## Ta2Se (P4/nmm)
r2SCAN meta-GGA results
transport spin polarization (negative if minority spins dominate): 0.00 %
smallest unscreened plasma frequency for any polarisation direction: 2.19 eV
maximum plasma frequency over all directions: 2.99 eV
resistivity–MFP product: 21.2 10⁻¹⁶ Ω m²
best-axis resistivity scaling figure of merit ρ_0 × λ: 18.5 10⁻¹⁶ Ω m²
ρλ along the worst axis: 30.1 10⁻¹⁶ Ω m²